{"formula": "amorphous 57.1TiO2–25.7Al2O3–17.1La2O3 (mol%)", "xc": "r²SCAN", "remark": "a learned potential made the glass", "static k value": 18.4}
{"formula": "amorphous 63SiO2–37CaO (mol%)", "xc": "r²SCAN", "remark": "a learned potential made the glass", "static k value": 7.15}
{"formula": "amorphous In78Al13Si9 oxide", "xc": "r²SCAN", "remark": "a learned potential made the glass", "static k value": 14.1}
{"formula": "amorphous Si50Ca33P17 oxide", "xc": "r²SCAN", "remark": "a learned potential made the glass", "static k value": 6.99}
{"formula": "amorphous Ge24As18Te58", "xc": "r²SCAN", "remark": "a learned potential made the glass", "static k value": 21.9}
{"formula": "amorphous Si18Ge17Te65", "xc": "r²SCAN", "remark": "a learned potential made the glass", "static k value": 15.5}
{"formula": "amorphous 67.5SnO2–25.2Al2O3–7.3In2O3 (mol%)", "xc": "r²SCAN", "remark": "a learned potential made the glass", "static k value": 12.9}
{"formula": "amorphous Zn40In28Sn25Ga7 oxide", "xc": "r²SCAN", "remark": "a learned potential made the glass", "static k value": 14.4}
{"formula": "amorphous 82HfO2–10MgO–8TiO2 (mol%)", "xc": "r²SCAN", "remark": "a learned potential made the glass", "static k value": 19.4}
{"formula": "amorphous 48.4ZrO2–31.6ZnO–14.7HfO2–5.3Ta2O5 (mol%)", "xc": "r²SCAN", "remark": "a learned potential made the glass", "static k value": 21.6}
{"formula": "amorphous 84.4HfO2–15.6Sc2O3 (mol%)", "xc": "r²SCAN", "remark": "a learned potential made the glass", "static k value": 19.2}
{"formula": "amorphous 73.9Al2O3–15.7SiO2–10.4HfO2 (mol%)", "xc": "r²SCAN", "remark": "a learned potential made the glass", "static k value": 8.97}
{"formula": "amorphous 50.5SnO2–23.1SiO2–9.9In2O3–16.5ZnO (mol%)", "xc": "r²SCAN", "remark": "a learned potential made the glass", "static k value": 12.3}
{"formula": "amorphous 60.1HfO2–26.6Al2O3–13.3Sc2O3 (mol%)", "xc": "r²SCAN", "remark": "a learned potential made the glass", "static k value": 16.2}
{"formula": "amorphous 30.3HfO2–30.3ZrO2–12.4La2O3–27TeO2 (mol%)", "xc": "r²SCAN", "remark": "a learned potential made the glass", "static k value": 18.1}
{"formula": "amorphous Ge31As14Se55", "xc": "r²SCAN", "remark": "a learned potential made the glass", "static k value": 11.1}
{"formula": "amorphous 83Al2O3–17La2O3 (mol%)", "xc": "r²SCAN", "remark": "a learned potential made the glass", "static k value": 12.6}
{"formula": "amorphous 25.8In2O3–49.1SnO2–25.2SiO2 (mol%)", "xc": "r²SCAN", "remark": "a learned potential made the glass", "static k value": 13.0}
{"formula": "amorphous 37In2O3–51.9ZnO–11.1Ga2O3 (mol%)", "xc": "r²SCAN", "remark": "a learned potential made the glass", "static k value": 14.4}
{"formula": "amorphous Hf55Ta27Si18 oxide", "xc": "r²SCAN", "remark": "a learned potential made the glass", "static k value": 14.2}
{"formula": "amorphous 71.5ZnO–24.9SnO2–3.6Al2O3 (mol%)", "xc": "r²SCAN", "remark": "a learned potential made the glass", "static k value": 14.1}
{"formula": "amorphous 25La2O3–43.7SrO–21.2ZrO2–10HfO2 (mol%)", "xc": "r²SCAN", "remark": "a learned potential made the glass", "static k value": 20.8}
{"formula": "amorphous 58Al2O3–42Ta2O5 (mol%)", "xc": "r²SCAN", "remark": "a learned potential made the glass", "static k value": 12.0}
{"formula": "amorphous Hf0.59La0.32Sr0.09O1.065N0.457", "xc": "r²SCAN", "remark": "a learned potential made the glass", "static k value": 21.6}
{"formula": "amorphous 64.3SiO2–19Na2O–16.7MgO (mol%)", "xc": "r²SCAN", "remark": "a learned potential made the glass", "static k value": 5.78}
{"formula": "amorphous Ge34Te53Se13", "xc": "r²SCAN", "remark": "a learned potential made the glass", "static k value": 23.8}
{"formula": "amorphous 88.9SnO2–11.1Ga2O3 (mol%)", "xc": "r²SCAN", "remark": "a learned potential made the glass", "static k value": 14.2}
{"formula": "amorphous Si0.8Ca0.2O1.617N0.122", "xc": "r²SCAN", "remark": "a learned potential made the glass", "static k value": 6.06}
{"formula": "amorphous 42.9In2O3–27.1WO3–20ZnO–10SnO2 (mol%)", "xc": "r²SCAN", "remark": "a learned potential made the glass", "static k value": 16.3}
{"formula": "amorphous As27Si10Ge9Se54", "xc": "r²SCAN", "remark": "a learned potential made the glass", "static k value": 9.54}
{"formula": "amorphous 18Al2O3–34.7HfO2–32WO3–15.3Nb2O5 (mol%)", "xc": "r²SCAN", "remark": "a learned potential made the glass", "static k value": 11.7}
{"formula": "amorphous As40Ge20Se40", "xc": "r²SCAN", "remark": "a learned potential made the glass", "static k value": 11.7}